First-principles data

Task: estimate the revPBE result for a neutral Se interstitial in Se in P3121 (27-atom cell, from the pure elements) (remark: doubtful: it includes the strain energy of another functional's geometry).
Answer: defect formation energy 3.1 eV

Task: estimate the DFT-LDA result for the point defect In(Ag) in rhombohedral AgAl in R3̄m, No. 166 (substituted fraction x = 1/16).
Answer: electronic density of states near the Fermi level (within about 0.4 eV) 0.327 states/eV per atom

Task: estimate the PET-OMat-S (machine-learned potential) result for the point defect Li(Au) in β-Ti₃Au (substituted fraction x = 1/8).
Answer: ΔE_sub 2.7 eV

Task: estimate the GGA-PBE result for a 2D sheet of Bi₂Te₂S.
Answer: electron affinity 4.4 eV

Q: What does HSE06@PBE give for tetragonal BaSrHf₂O₆ in I4̄2m, No. 121?
A: The calculated energy gap is 5.7 eV.

Task: estimate the GGA-PBEsol result for tetragonal Sc₂Au₂SnGe in P4̄m2, No. 115.
Answer: Debye characteristic temperature from elastic data 278.4 K

Q: What does GGA-PBE give for a (010)-oriented surface of orthorhombic VNbS₄ in Cmmm, No. 65 (12.4 Å thick film)?
A: The electronic density of states near the Fermi level (within about 0.2 eV) is 0.680 states/eV per atom.

Task: estimate the MACE-MPA-0 (machine-learned potential) result for Na2TaNbO6 in R3.
Answer: K_0 111 GPa

Q: What does r²SCAN give for a (001) surface slab of ordered Hf₀.₅Zr₀.₅Si (roughly 12 angstroms thick, using the ordered phase's crystallographic axes, outermost zirconium atoms replaced by niobium)?
A: The electronic density of states near the Fermi level (within about 0.2 eV) is 0.454 states/eV per atom.

Q: What does GGA-PBE give for the point defect Na(Zn) in smithsonite (zinc carbonate) (substituted fraction x = 1/8)?
A: The a is 4.730 Å, the c is 15.56 Å, the average distance from the dopant site to its 6 nearest neighbors is 2.335 Å and the relative change in volume per atom is 2.584 %.

Q: What does GGA-PBEsol give for a (110)-oriented surface of cubic beryllium telluride in F4̄3m, No. 216 (6.0 Å thick film)?
A: The mean NN distance is 2.382 Å, the slab thickness between the outermost nuclei is 4.279 Å and the separation of the closest pair of atoms is 2.368 Å.

Task: estimate the GGA-PBE result for rock-salt strontium selenide.
Answer: K_0 41 GPa
Experiment gives it a bulk modulus of 43 GPa (rock-salt).

Q: What does DFT-LDA give for the point defect W(Mo) in a sheet of molybdenum ditelluride (substituted fraction x = 1/12)?
A: The ionization energy is 5.1 eV.

Q: What does PET-OMAD-S (machine-learned potential) give for LuScPt2Bi2 in R3m?
A: The elastic stiffness constant C44 is 43.44 GPa, the Poisson's ratio (Voigt–Reuss–Hill average) is 0.303, the longitudinal acoustic velocity (polycrystalline average) is 3.601 km s⁻¹, the shear sound speed (polycrystalline) is 1.915 km s⁻¹ and the Debye characteristic temperature from elastic data is 223.8 K.

Q: What does r²SCAN give for ullmannite-type PdSbS in P213?
A: The electronic density of states near the Fermi level (within about 0.4 eV) is 0.361 states/eV per atom.

Q: What does GGA-PBE give for the neutral point defect Yᵢ in orthorhombic YScInN₃ in Pmmm, No. 47 (24-site supercell)?
A: The maximum atomic displacement in the host lattice is 1.612 Å.

Task: estimate the AM05 result for tetragonal TiPd₂Zn in P4/mmm, No. 123 (remark: doubtful: it includes the strain energy of another functional's geometry).
Answer: formation energy -0.6 eV per atom

Q: What does PBE+D3(BJ) give for a 2D sheet of monoclinic HfTiS₂Se₂ in Pm, No. 6 (2-layer)?
A: The mean NN distance is 2.493 Å, the thickness d from the bottommost to the topmost atom is 9.082 Å and the average interlayer spacing is 5.894 Å.

Task: estimate the AM05 result for the neutral point defect V(Ag) in cubic AgPdAl₂ in Fm3̄m, No. 225 (32-atom simulation cell, with respect to the elemental phases) (remark: doubtful: it includes the strain energy of another functional's geometry).
Answer: defect formation energy 0.2 eV

Task: estimate the r²SCAN result for the neutral point defect V(Al) (site 3 of 7) in rhombohedral Al₇AsSb₆ in R3m, No. 160 (42-atom simulation cell, with respect to the elemental phases).
Answer: defect formation energy 3.2 eV

Q: What does GGA-PBE give for TiVO4 in Pc?
A: The electronic density of states near the Fermi level (within about 0.4 eV) is 0.338 states/eV per atom, the spin polarisation of the electronic states near the Fermi level is 89.47 % and the maximum site-projected spin moment is 0.742 μ_B.

Q: What does HSE give for a (010)-oriented surface of orthorhombic YSc₂N₃ in Immm, No. 71 (4.7 Å thick film)?
A: The calculated lowest direct band-gap energy E_dir is 1.619 eV.

Task: estimate the BLYP result for a (100)-oriented surface of tetragonal KNi₂Se₂ in I4/mmm, No. 139 (3.9 Å thick film).
Answer: electronic density of states near the Fermi level (within about 0.2 eV) 1.032 states/eV per atom

Task: estimate the GGA-PBEsol result for the point defect Cl(O) (next to 1 Al) in hexagonal In₂ScAlO₆ in P6̄m2, No. 187 (substituted fraction x = 1/18).
Answer: ΔE_sub 4.4 eV

Q: What does HSE06@PBE give for a (001)-oriented surface of monoclinic silicon in C2/m, No. 12 (H-capped slab of thickness 11.1 Å)?
A: The ionization energy is 5.4 eV.

Q: What does HSE give for a (001)-oriented surface of orthorhombic Mg₂ZnO₃ in Immm, No. 71 (4.5 Å thick film)?
A: The calculated lowest direct band-gap energy E_dir is 1.737 eV.

Task: estimate the r2SCAN+D3(BJ) result for tetragonal CsTlClI in P4mm, No. 99 (remark: doubtful).
Answer: m_h* (harmonic average over directions) 0.495 mₑ

Task: estimate the rSCAN result for Nb substituting for Cr in TiCrP in P-62m (1 in 9) (remark: doubtful: it includes the strain energy of another functional's geometry).
Answer: ΔE_sub 0.6 eV

Task: estimate the GGA-PBE result for LiAg2 in P-3m1.
Answer: electronic density of states near the Fermi level (within about 0.2 eV) 0.289 states/eV per atom and average Fermi velocity 10.91 10⁵ m/s

Q: What does GGA-PBEsol give for the point defect As(Si) in rhombohedral ordered Ge₀.₇₅Si₀.₂₅ in R3m, No. 160 (substituted fraction x = 1/7)?
A: The calculated max. energy gap near E_F is 0.250 eV and the calculated energy of the lowest unoccupied state relative to the highest occupied state is 0.000 eV.

Q: What does r²SCAN give for the point defect Cu(Fe) in tetragonal Zr₂Fe in I4/mcm, No. 140 (substituted fraction x = 1/8)?
A: The electronic density of states near the Fermi level (within about 0.4 eV) is 0.941 states/eV per atom.

Q: What does GGA-PBEsol give for the point defect As(C) (site 2 of 6) in trigonal ZrSiC₂ in P3m1, No. 156 (substituted fraction x = 1/24)?
A: The ΔE_sub is 0.4 eV.